Relaxed structures from a DFT study of Au on Ga's site at the Ga core of the perfect 60° dislocation in GaAs (F-43m)

They can include metastable forms and reference structures, such as a clean host or a free molecule. Learned potentials proposed many of the starting structures, and made any amorphous part.

The defect in the dipole's cell (As288AuGa287, charge +2), relaxed in r2SCAN:
576
Lattice="18.9511 -19.7375 -0.8986 22.6495 19.7375 0.508 0 0 16.0337" pbc="T T T"
As 23.012 -3.715 -0.003
Ga 18.341 -2.877 -0.014
Ga 25.32 -2.879 -0.006
Ga 23.184 -6.179 0.134
As 16.098 -3.747 0.08
As 20.632 -16.861 0.225
Ga 23.015 -16.026 0.215
As 23.185 -13.56 0.242
As 25.606 -10.28 0.229
Ga 20.929 -9.456 0.224
As 20.875 -6.993 0.159
As 27.957 -6.935 0.198
Ga 16.273 -6.188 0.223
As 30.337 -3.464 0.156
Ga 16.09 -16.04 0.291
As 16.269 -13.583 0.345
Ga 25.551 -12.77 0.253
Ga 18.574 -12.743 0.276
As 18.624 -10.285 0.274
Ga 27.953 -9.452 0.266
Ga 30.298 -6.014 0.261
Ga 14.073 -9.473 0.395
As 14.014 -7.05 0.395
Ga 11.643 -3.006 0.415
As 11.136 -0.633 0.383
As 11.788 -10.276 0.525
Ga 32.856 -2.747 0.487
Ga 9.476 -6.359 0.63
As 7.163 -7.041 0.737
As 40.4 -0.436 0.688
As 9.469 -3.978 0.757
Ga 35.781 0.453 0.77
Ga 5.166 -2.852 0.888
As 33.349 -0.344 0.856
As 36.425 2.868 0.887
Ga 34.442 7.057 0.98
As 5.699 -0.436 1.083
Ga 8.124 0.337 1.075
Ga 1.176 0.442 1.063
As 8.816 2.745 1.142
As 29.906 3.23 1.131
Ga 32.204 3.953 1.086
As 32.138 6.349 1.085
As 11.315 5.997 1.248
Ga 27.562 7.089 1.242
Ga 29.818 10.29 1.176
Ga 11.355 3.449 1.264
Ga 13.652 6.913 1.323
As 13.659 9.432 1.271
As 27.523 9.508 1.266
Ga 25.474 3.736 1.411
As 18.41 6.146 1.405
As 25.321 6.183 1.352
Ga 20.716 6.977 1.402
As 20.671 9.44 1.38
Ga 16.002 10.261 1.351
Ga 22.975 10.279 1.355
As 23.027 12.738 1.39
As 16.063 12.75 1.362
Ga 18.419 13.554 1.406
Ga 25.329 13.592 1.351
As 25.499 16.044 1.434
As 14.447 -0.537 1.54
As 16.258 2.832 1.458
As 23.23 2.859 1.499
Ga 18.563 3.681 1.487
As 18.608 16.022 1.476
Ga 20.981 16.861 1.481
As 28.18 -0.411 1.623
As 21.374 -0.439 1.737
Ga 16.682 0.387 1.661
Ga 23.635 0.42 1.705
Ga 30.126 0.924 1.666
As 19.522 -3.711 2.014
As 26.605 -3.67 2.046
Ga 21.804 -2.881 1.973
Ga 14.933 -2.918 2.065
Ga 28.956 -2.793 2.074
Ga 19.522 -16.022 2.235
Ga 22.037 -12.735 2.246
As 22.093 -10.269 2.231
Ga 24.425 -9.459 2.223
As 17.425 -7.005 2.229
As 24.39 -6.983 2.154
Ga 19.707 -6.168 2.155
Ga 26.719 -6.15 2.177
As 17.183 -16.881 2.28
As 19.706 -13.563 2.274
As 29.119 -10.328 2.29
Ga 17.49 -9.453 2.282
As 31.479 -6.906 2.298
Ga 15.181 -12.719 2.359
As 15.205 -10.283 2.386
Ga 12.875 -6.255 2.416
As 12.746 -3.843 2.401
Ga 33.852 -6.132 2.461
As 33.999 -3.644 2.512
Ga 10.645 -9.508 2.552
As 10.616 -7.111 2.609
Ga 36.426 -2.871 2.588
As 36.929 -0.431 2.715
Ga 39.321 0.425 2.698
Ga 6.074 -6.202 2.765
Ga 8.458 -3.086 2.801
As 6.156 -3.772 2.869
Au 32.078 0.409 2.946
Ga 35.378 3.816 2.884
As 33.171 2.928 3.01
As 35.541 6.234 2.964
As 9.041 -0.72 3.102
As 2.255 -0.412 3.06
Ga 4.636 0.439 3.085
As 5.196 2.864 3.115
Ga 7.647 3.621 3.141
Ga 31.011 7.13 3.104
Ga 28.801 3.934 3.211
As 7.757 6.11 3.163
As 28.725 6.337 3.229
Ga 10.138 6.883 3.232
As 30.97 9.53 3.159
As 12.668 2.705 3.307
Ga 12.489 10.304 3.253
Ga 26.396 10.308 3.289
As 26.426 12.745 3.34
Ga 13.146 0.24 3.423
As 26.643 2.901 3.413
Ga 14.991 3.632 3.419
As 14.881 6.116 3.351
As 21.889 6.155 3.41
Ga 17.209 6.958 3.395
Ga 24.169 7.004 3.36
As 17.182 9.435 3.362
As 24.116 9.455 3.352
Ga 19.508 10.259 3.383
As 19.569 12.727 3.407
Ga 21.897 13.563 3.403
As 19.776 2.855 3.515
Ga 22.055 3.698 3.487
As 22.09 16.024 3.475
Ga 24.424 16.891 3.452
As 17.906 -0.441 3.712
As 24.853 -0.434 3.749
Ga 20.174 0.409 3.702
Ga 27.093 0.468 3.671
As 23.025 -3.705 4.007
Ga 18.343 -2.875 3.995
Ga 25.338 -2.873 4.008
Ga 23.191 -6.171 4.142
As 16.099 -3.745 4.089
As 20.633 -16.859 4.231
Ga 23.016 -16.024 4.223
As 25.607 -10.278 4.238
Ga 20.935 -9.449 4.233
As 20.881 -6.987 4.168
As 27.96 -6.933 4.206
Ga 16.275 -6.186 4.232
As 30.348 -3.47 4.164
Ga 16.114 -16.022 4.295
As 23.186 -13.558 4.251
Ga 25.552 -12.768 4.262
Ga 18.583 -12.735 4.285
As 18.629 -10.278 4.283
Ga 27.955 -9.45 4.275
Ga 30.304 -6.018 4.27
As 16.278 -13.57 4.351
Ga 14.077 -9.468 4.404
As 14.016 -7.046 4.405
Ga 11.642 -3.006 4.424
As 11.134 -0.634 4.393
As 11.791 -10.267 4.537
Ga 32.868 -2.807 4.54
Ga 9.476 -6.36 4.64
As 7.163 -7.043 4.746
As 40.403 -0.433 4.691
Ga 35.929 0.492 4.733
Ga 30.356 0.825 4.662
As 9.468 -3.979 4.766
As 33.526 -0.388 4.824
Ga 5.165 -2.852 4.897
As 36.446 2.91 4.86
Ga 32.198 4.004 4.921
Ga 34.45 7.068 4.982
As 5.698 -0.436 5.091
Ga 8.124 0.337 5.083
Ga 1.179 0.444 5.069
As 32.139 6.384 5.096
As 8.816 2.745 5.15
As 29.962 3.15 5.187
Ga 29.819 10.287 5.186
Ga 11.354 3.449 5.273
As 11.314 5.996 5.256
Ga 13.651 6.914 5.331
Ga 27.574 7.077 5.258
As 13.658 9.432 5.279
As 27.527 9.498 5.278
Ga 25.473 3.736 5.397
As 18.409 6.146 5.413
As 25.325 6.184 5.356
Ga 20.715 6.977 5.409
As 20.671 9.44 5.387
Ga 16.002 10.258 5.357
Ga 22.975 10.279 5.363
As 16.063 12.746 5.369
As 23.027 12.738 5.397
Ga 18.419 13.551 5.415
Ga 25.329 13.592 5.359
As 25.499 16.045 5.442
As 14.446 -0.537 5.548
As 16.257 2.832 5.466
As 23.232 2.857 5.503
Ga 18.563 3.681 5.494
As 18.612 16.02 5.482
Ga 20.984 16.863 5.487
As 21.389 -0.437 5.741
As 28.477 -0.333 5.697
Ga 16.681 0.387 5.669
Ga 23.657 0.417 5.719
As 19.525 -3.71 6.022
Ga 21.808 -2.879 5.98
As 26.624 -3.65 6.056
Ga 14.931 -2.919 6.074
Ga 28.974 -2.773 6.075
Ga 19.53 -16.019 6.243
As 22.098 -10.264 6.24
Ga 24.43 -9.451 6.232
As 17.427 -7.005 6.238
As 24.399 -6.972 6.163
Ga 19.709 -6.166 6.163
Ga 26.73 -6.135 6.185
As 17.191 -16.878 6.286
As 19.71 -13.56 6.283
Ga 22.041 -12.731 6.255
As 29.118 -10.329 6.299
Ga 17.491 -9.453 6.291
As 31.478 -6.91 6.311
Ga 15.187 -12.719 6.368
As 15.204 -10.284 6.396
Ga 12.873 -6.256 6.426
As 12.745 -3.844 6.41
Ga 33.856 -6.162 6.48
As 34.021 -3.682 6.543
Ga 10.641 -9.511 6.563
As 10.614 -7.114 6.619
Ga 36.443 -2.87 6.595
As 36.955 -0.429 6.729
Ga 39.343 0.425 6.712
Ga 6.073 -6.202 6.773
Ga 8.456 -3.086 6.81
As 6.155 -3.772 6.878
Ga 33.049 0.771 6.856
Ga 35.468 3.812 6.895
As 33.138 3.157 6.996
As 35.541 6.233 6.972
As 9.038 -0.721 7.111
As 2.256 -0.411 7.068
Ga 4.636 0.44 7.093
As 5.196 2.865 7.124
Ga 7.647 3.621 7.149
Ga 30.996 7.123 7.117
Ga 28.789 3.87 7.198
As 7.757 6.11 7.172
As 28.729 6.288 7.238
Ga 10.138 6.882 7.24
As 30.966 9.524 7.172
As 12.667 2.705 7.315
Ga 12.489 10.301 7.263
Ga 26.396 10.309 7.294
As 26.425 12.745 7.347
Ga 13.143 0.24 7.43
As 26.614 2.915 7.414
Ga 14.99 3.632 7.427
As 14.88 6.116 7.359
As 21.888 6.156 7.416
Ga 17.208 6.958 7.403
Ga 24.169 7.001 7.364
As 17.181 9.434 7.371
As 24.116 9.453 7.359
Ga 19.508 10.258 7.391
As 19.57 12.726 7.415
Ga 21.897 13.564 7.41
As 19.777 2.854 7.52
Ga 22.055 3.699 7.489
As 22.091 16.025 7.482
Ga 24.425 16.893 7.459
Ga 27.17 0.52 7.635
As 17.908 -0.442 7.717
As 24.919 -0.419 7.734
Ga 20.176 0.407 7.703
As 23.031 -3.699 8.014
Ga 18.342 -2.875 8.002
Ga 25.343 -2.863 8.011
Ga 23.194 -6.166 8.15
As 16.099 -3.747 8.097
As 20.636 -16.858 8.241
Ga 23.018 -16.024 8.232
As 25.608 -10.277 8.246
Ga 20.935 -9.448 8.241
As 20.884 -6.985 8.176
As 27.96 -6.93 8.216
Ga 16.273 -6.188 8.24
As 30.332 -3.463 8.181
Ga 16.12 -16.028 8.302
As 23.187 -13.558 8.26
Ga 25.553 -12.767 8.27
Ga 18.583 -12.736 8.293
As 18.629 -10.279 8.291
Ga 27.955 -9.449 8.283
Ga 30.303 -6.016 8.281
As 16.276 -13.574 8.361
Ga 14.074 -9.473 8.414
As 14.015 -7.051 8.413
Ga 11.641 -3.007 8.433
As 11.132 -0.634 8.401
As 11.788 -10.279 8.546
Ga 32.848 -2.791 8.517
Ga 9.475 -6.361 8.649
As 40.414 -0.436 8.707
As 7.162 -7.043 8.755
As 9.467 -3.98 8.775
Ga 35.933 0.455 8.761
Ga 5.165 -2.851 8.905
As 33.474 -0.355 8.884
As 36.451 2.88 8.883
Ga 34.449 7.054 9
As 5.695 -0.435 9.101
Ga 8.122 0.337 9.093
Ga 1.185 0.444 9.081
Ga 32.135 3.981 9.084
As 32.136 6.367 9.1
As 8.815 2.745 9.159
As 29.913 3.107 9.192
Ga 29.816 10.287 9.195
Ga 11.354 3.448 9.282
As 11.314 5.996 9.265
Ga 13.652 6.912 9.341
Ga 27.573 7.072 9.253
As 13.659 9.431 9.29
As 27.525 9.494 9.28
Ga 25.461 3.737 9.418
As 18.409 6.145 9.419
As 25.323 6.184 9.364
Ga 20.714 6.978 9.415
As 20.67 9.441 9.395
Ga 16.005 10.25 9.372
Ga 22.974 10.28 9.369
As 16.068 12.736 9.387
As 23.026 12.739 9.405
Ga 18.422 13.548 9.423
Ga 25.328 13.595 9.365
As 16.256 2.832 9.472
As 23.224 2.855 9.506
Ga 18.562 3.68 9.498
As 18.617 16.018 9.492
As 25.498 16.047 9.45
Ga 20.989 16.862 9.498
As 14.444 -0.538 9.554
As 21.395 -0.437 9.736
As 28.301 -0.371 9.737
Ga 16.679 0.386 9.672
Ga 23.667 0.416 9.694
As 19.524 -3.711 10.028
Ga 21.806 -2.879 9.985
As 26.612 -3.662 10.063
Ga 14.93 -2.92 10.081
Ga 28.959 -2.787 10.117
Ga 30.265 0.906 10.123
As 22.095 -10.267 10.248
Ga 24.427 -9.455 10.24
As 17.426 -7.007 10.245
As 24.393 -6.978 10.171
Ga 19.707 -6.167 10.171
Ga 26.722 -6.144 10.195
As 17.189 -16.882 10.297
Ga 19.528 -16.021 10.252
As 19.708 -13.562 10.292
Ga 22.039 -12.733 10.264
As 29.118 -10.327 10.307
Ga 17.489 -9.455 10.299
As 31.477 -6.904 10.32
Ga 15.184 -12.724 10.379
As 15.203 -10.289 10.404
Ga 12.873 -6.258 10.434
As 12.744 -3.845 10.417
Ga 33.852 -6.141 10.48
As 34.002 -3.652 10.536
Ga 10.641 -9.514 10.572
As 10.614 -7.116 10.627
Ga 36.436 -2.877 10.601
Ga 39.339 0.421 10.72
Ga 6.072 -6.201 10.782
Ga 8.456 -3.085 10.818
As 36.955 -0.442 10.755
As 6.155 -3.771 10.886
Ga 32.54 0.755 10.907
Ga 35.469 3.799 10.914
As 33.18 3.096 11.044
As 35.541 6.22 10.984
As 9.04 -0.72 11.119
As 2.252 -0.411 11.084
Ga 4.634 0.44 11.105
As 5.195 2.865 11.134
Ga 30.999 7.12 11.129
Ga 7.646 3.621 11.158
Ga 28.766 3.915 11.196
As 7.757 6.111 11.181
Ga 10.138 6.883 11.249
As 30.966 9.521 11.179
As 12.668 2.705 11.323
As 28.717 6.32 11.251
Ga 12.489 10.304 11.273
Ga 26.392 10.312 11.295
Ga 13.146 0.24 11.439
As 26.606 2.91 11.429
Ga 14.992 3.631 11.435
As 14.881 6.114 11.368
As 21.886 6.155 11.422
Ga 17.21 6.953 11.413
Ga 24.165 7.005 11.371
As 17.184 9.429 11.382
As 24.114 9.456 11.366
Ga 19.509 10.258 11.4
As 19.571 12.727 11.426
As 26.423 12.748 11.352
Ga 21.898 13.563 11.42
As 19.771 2.853 11.526
Ga 22.048 3.698 11.496
As 22.091 16.024 11.495
Ga 24.424 16.893 11.47
As 17.903 -0.444 11.718
Ga 20.17 0.407 11.698
Ga 27.051 0.488 11.682
As 24.828 -0.438 11.759
As 23.018 -3.71 12.022
Ga 18.34 -2.877 12.008
Ga 25.327 -2.874 12.019
As 16.097 -3.748 12.104
Ga 23.014 -16.025 12.241
Ga 20.931 -9.453 12.25
As 20.877 -6.991 12.184
As 27.959 -6.931 12.225
Ga 16.272 -6.19 12.248
Ga 23.187 -6.175 12.159
As 30.336 -3.454 12.199
As 20.63 -16.86 12.252
Ga 16.115 -16.036 12.315
As 23.185 -13.559 12.268
Ga 25.552 -12.769 12.279
Ga 18.578 -12.74 12.302
As 18.625 -10.283 12.3
As 25.607 -10.279 12.255
Ga 27.955 -9.449 12.292
Ga 30.301 -6.01 12.291
As 16.273 -13.581 12.371
Ga 14.072 -9.476 12.422
As 14.013 -7.053 12.421
Ga 11.642 -3.007 12.44
As 11.134 -0.634 12.408
Ga 32.863 -2.759 12.536
As 11.787 -10.284 12.554
Ga 9.475 -6.36 12.656
As 40.392 -0.433 12.727
As 7.162 -7.044 12.762
As 9.468 -3.979 12.782
As 33.471 -0.333 12.834
Ga 35.881 0.443 12.766
Ga 5.165 -2.851 12.914
As 36.455 2.864 12.896
Ga 34.446 7.048 13.011
As 5.698 -0.436 13.109
Ga 8.124 0.338 13.101
Ga 1.171 0.443 13.094
Ga 32.14 3.976 13.078
As 32.132 6.363 13.113
As 8.816 2.745 13.167
As 29.901 3.123 13.182
Ga 29.817 10.286 13.204
Ga 11.356 3.449 13.29
As 11.315 5.996 13.274
Ga 13.653 6.913 13.349
Ga 27.556 7.098 13.261
As 13.659 9.432 13.297
As 27.519 9.513 13.287
Ga 25.451 3.742 13.426
As 18.411 6.144 13.431
As 25.314 6.188 13.372
Ga 20.716 6.976 13.425
As 20.672 9.439 13.404
Ga 16.004 10.256 13.375
Ga 22.975 10.278 13.379
As 16.065 12.744 13.386
As 23.027 12.737 13.415
Ga 18.42 13.553 13.433
Ga 25.329 13.592 13.374
As 16.258 2.831 13.482
As 23.213 2.859 13.515
Ga 18.564 3.679 13.51
As 18.609 16.022 13.505
As 25.499 16.045 13.459
Ga 20.981 16.863 13.507
As 14.449 -0.537 13.563
As 21.349 -0.446 13.745
As 28.268 -0.371 13.733
Ga 16.685 0.386 13.682
Ga 23.601 0.416 13.708
As 19.517 -3.716 14.037
Ga 21.798 -2.885 13.994
As 26.601 -3.666 14.071
Ga 14.932 -2.92 14.089
Ga 28.944 -2.785 14.121
Ga 30.241 0.91 14.097
Ga 24.425 -9.459 14.248
As 24.39 -6.982 14.18
Ga 19.703 -6.172 14.179
Ga 26.718 -6.147 14.204
As 17.179 -16.886 14.313
Ga 19.519 -16.024 14.264
As 19.704 -13.565 14.301
Ga 22.036 -12.736 14.272
As 22.093 -10.27 14.257
As 29.118 -10.328 14.315
Ga 17.485 -9.46 14.308
As 17.422 -7.011 14.254
As 31.477 -6.906 14.326
Ga 15.175 -12.731 14.388
As 15.2 -10.294 14.412
Ga 12.873 -6.256 14.441
As 12.745 -3.844 14.425
Ga 33.853 -6.143 14.482
As 34.008 -3.662 14.54
Ga 10.641 -9.511 14.577
As 10.615 -7.113 14.633
Ga 36.428 -2.863 14.614
Ga 39.295 0.421 14.74
Ga 6.073 -6.201 14.789
Ga 8.458 -3.085 14.826
As 36.896 -0.422 14.785
As 6.156 -3.771 14.894
Ga 32.53 0.707 14.89
Ga 35.45 3.779 14.92
As 33.161 3.065 15.046
As 35.534 6.206 14.993
As 9.041 -0.72 15.127
As 2.254 -0.413 15.088
Ga 4.635 0.439 15.111
As 5.194 2.864 15.141
Ga 31 7.118 15.141
Ga 7.646 3.621 15.166
Ga 28.752 3.945 15.18
As 7.756 6.11 15.189
As 28.707 6.344 15.246
As 30.967 9.521 15.187
As 12.669 2.705 15.332
Ga 10.138 6.883 15.257
Ga 12.488 10.304 15.279
Ga 26.392 10.314 15.311
Ga 13.148 0.24 15.447
As 26.602 2.914 15.43
Ga 14.992 3.632 15.444
As 14.882 6.115 15.376
As 21.887 6.155 15.435
Ga 17.21 6.958 15.421
Ga 24.167 7.003 15.385
As 17.182 9.435 15.389
As 24.114 9.454 15.377
Ga 19.509 10.259 15.409
As 19.57 12.727 15.434
As 26.424 12.749 15.364
Ga 21.897 13.563 15.428
As 19.776 2.853 15.541
Ga 22.053 3.699 15.513
As 22.089 16.024 15.501
Ga 24.423 16.89 15.478
Ga 26.979 0.48 15.645
As 17.903 -0.443 15.736
As 24.774 -0.448 15.747
Ga 20.169 0.407 15.723
